Computed values

| Formula | System | Method | Density of states within about 0.4 eV of the Fermi level [states/eV per atom] |
|---|---|---|---|
| C15 TiCo2 | Zn on the Ti site, 1 in 8 | r2SCAN+rVV10 | 1.311 |